amorphous SiO2 with 4.1 OH per nm², C atom (in C4H11OSi; bonded to 3 H and C) of the adsorbed product of the step O-H* + SiMe3(OEt) → O-SiMe2(OEt)* + CH4, coverage 0.69 per nm²
functional: r²SCAN ΔSCF on r²SCAN+rVV10 geometries
remark: its lab check passed, but had no case like this; one small patch, and a learned potential made the glass; the surface is metastable, as it has a lower form; the product may have lower forms
core-level C 1s binding energy (from the vacuum level of the adsorbate-free surface, calibrated to one measured line): 290.44 eV